Crystal & Space group & Functional & Computed maximum gap around the Fermi energy [eV] & Computed occupied-unoccupied gap [eV] \\
\hline
FrTl2Cl3 & I4/mmm & HSE06 & 4.099 & 4.099 \\